Formula & Symmetry & Theory & Number of electrons in occupied 3p states per S atom & Normalized first moment of the occupied S 3p projected density of states about E$_{F}$ [eV] \\
\hline
orthorhombic Ce$_{2}$Np$_{2}$S$_{7}$ & No. 44 & r²SCAN & 4.5 & -2.82 \\